Computed values

According to r²SCAN on HSE06 geometries, a complex of boron on the gallium site and a vacant gallium site in gallium arsenide (charge -1, spin 1, about Cs symmetry, nucleus: As with 4 Ga at 2.45 to 2.48 Å, 6.87 Å from the atom with the most spin, mean of 2 alike) has a C_Q(⁷⁵As) of 13.0 MHz and a spin density integrated over the atom's Voronoi cell of 0.043 electrons.